Formula	System	Method	Remark	E_seg,min (from a substitutional site in bulk NiSi₂, negative if bound) [eV]
tungsten substituting for nickel at the Σ5 (210)[001] symmetric tilt grain boundary in fluorite NiSi₂	1 solute atom per 1.30 nm²	DFT-r2SCAN	not checked against measurements	-1.72